formula; symmetry; system; theory; remark; result
cubic rhodium (Rh); Fm3̄m; under uniaxial tension along [221], all other stress components relaxed; r2SCAN meta-GGA; past the first instability in r2SCAN; "bond length d of the most stretched Rh–Rh pair at a tensile strain of 8.8% 2.922 Å; bond length d of the most stretched Rh–Rh pair at a tensile strain of 10% 2.962 Å; bond length d of the most stretched Rh–Rh pair at a tensile strain of 11.2% 3.005 Å; bond length d of the most stretched Rh–Rh pair at a tensile strain of 12.5% 3.051 Å"
Rh2Si; Pnma; Co2Si-type structure, axes b < a < c, in tension along [010], other stresses relaxed; r2SCAN meta-GGA; -; "bond length d of the most stretched Rh–Rh pair at a tensile strain of 0% 2.810 Å; bond length d of the most stretched Rh–Rh pair at a tensile strain of 1% 2.822 Å; bond length d of the most stretched Rh–Rh pair at a tensile strain of 2.5% 2.842 Å; bond length d of the most stretched Rh–Rh pair at a tensile strain of 5% 2.882 Å; bond length d of the most stretched Rh–Rh pair at a tensile strain of 7.5% 2.929 Å; bond length d of the most stretched Rh–Rh pair at a tensile strain of 10% 2.989 Å"